Calculated properties

r²SCAN+rVV10 predicts that Sr2ZnO2Br2 (I4/mmm) has a principal EFG component V_zz at the Br site of 2.78 ×10²¹ V/m², a quadrupole asymmetry parameter for bromine of 0.00, an unsigned quadrupole coupling constant (QCC) of Br of 20.7 MHz and a highest pure quadrupole resonance frequency of bromine of 10.4 MHz.

r2SCAN predicts that Ca5 Cu1 Ga4 (P4/mmm, no. 123) has an absorption cross section per unit volume of a small sphere in water from 400 to 700 nm of 29 μm²/μm³ and an absorption cross section per unit volume of a small sphere in water from 700 to 1350 nm of 5.0 μm²/μm³.